DFT results

C12H9ClN4O3 (Cc) was studied in r2SCAN + spin-orbit coupling, where its r2SCAN gap with the coupling equals 2.17 eV.
Ba₂CaCr₂F₁₄ (P2/c) was studied in r2SCAN+U, where its hole mass (along a) equals 6.1 m_e and its hole mass (along b) equals 22 m_e.
CuH10C10P2O2I (C2) was studied in r2SCAN+rVV10 shifted to the HSE06 gap, where its onset of direct absorption at 1 per μm equals 3.45 eV, its calculated onset above band gap equals 0.44 eV, its onset of direct absorption at 10 per μm equals 3.58 eV, its direct absorption at 589 nm equals 0.00 per μm and its efficiency of an ideal solar cell 0.5 μm thick by direct absorption equals 1.2 %.
Within r2SCAN+U, Ag₂F₇Ni₂ (Fd3̄m) is found to have a magnetisation of 0.26 T and a spin polarisation at Fermi level of -99 %.